PdP$_{2}$O$_{7}$ in P2$_{1}$/c; r2SCAN shifted to the HSE06 gap; theoretical absorption onset relative to the band gap: 0.28 eV; energy at which direct absorption first reaches 10 per micrometre: 3.19 eV; direct optical absorption coefficient α at λ = 589 nm: 0.00 per μm; ideal PCE at 0.5 μm absorber thickness (direct transitions only): 5.5 %
TlCu$_{2}$TcCl$_{8}$ in P-1; r2SCAN+rVV10; hole effective mass at 16° from [10−1]: 3.1 m0; hole eff. mass (15° from a): 8.6 m0